First-principles data

With ωB97X-D3(BJ), we obtain for the transition state for the gas-phase ligand-exchange reaction TiI4 + Si2H6 → TiHI3 + SiH3SiH2I (singlet path) a r(Si–I) for the bond being formed of 2.67 angstrom and a MBO of the forming Si–I bond of 0.64. With ωB97X-D3(BJ), we obtain for the gas-phase formation of SiCl3I and HCl from SiCl4 and HI by protonolysis a r_Si–I (new bond in product 1) of 2.39 angstrom, a Mayer bond order (MBO) of the newly formed Si–I bond in the first product of 1.24, a Hirshfeld atomic charge of silicon in product 1 of 0.29 e, a new H–Cl bond length in the second product of 1.28 angstrom and a Mayer bond order between the newly bonded H and Cl atoms in the second product of 0.99. Calculations on the transition state for the gas-phase ligand-exchange reaction MoO2I2 + SiH2Cl2 → MoO2ClI + SiH2ClI (singlet path) with ωB97X-D3(BJ) yield a r(Si–I) for the bond being formed of 2.72 angstrom and a MBO of the forming Si–I bond of 0.62. With ωB97X-D3(BJ), we obtain for the SiH2I2 + Si2H6 → SiH3SiH2I + SiH3I silylation transition state in the gas phase (singlet path) a r(Si–I) for the bond being formed of 2.91 angstrom and a MBO of the forming Si–I bond of 0.42. Calculations on the TiI4 + Si2Cl6 → Ti(SiCl3)I3 + SiCl3I silylation transition state in the gas phase (singlet path) with ωB97X-D3(BJ) yield a r(Si–I) for the bond being formed of 2.60 angstrom and a MBO of the forming Si–I bond of 0.76. With ωB97X-D3(BJ), we obtain for gaseous SiI3⁻ (singlet, anion of: triiodosilyl radical) a silicon–iodine distance (centre to ligand) of 2.563 angstrom and an angle I-Si-I of 98 deg.